LDA run on AlIn₃P₂Sb₂ (Fmm2) (remark: doubtful: it includes the strain energy of another functional's geometry) finished: formation energy referenced to the P4̄m2 phases of In₂PSb and Al₂PSb = -0.229 meV/atom